Computed values

Calculations on aqueous [Ti(C6H6O7)(OH)(H2O)2] (octahedral, doublet, ligand bound by 1 alcohol OH and 2 carboxyl O, protonated at carboxyl O and coordinated alcohol O; ligand, in any protonation state: citrate) with ωB97M-V/SMD//B3LYP-D4 with 12 explicit outer waters yield a total IAO charge of the explicit outer hydration shell of 0.06 e.